Calculated properties

With DFT (PBEsol), we obtain for AlInBP3 [Imm2] a longitudinal sound velocity v_l (polycrystalline) of 6.612 km s⁻¹, a polycrystalline transverse sound velocity of 3.651 km s⁻¹ and a Debye temperature from elastic constants of 457.1 K.
With hybrid DFT (HSE06), we obtain for a neutral P-on-Ru antisite (PRu) in filled skutterudite Ru4ThP12 (calculated in a cell of 34 atoms) a calculated largest energy gap near the Fermi level of 0.348 eV and a calculated E_LUMO − E_HOMO of 0.000 eV.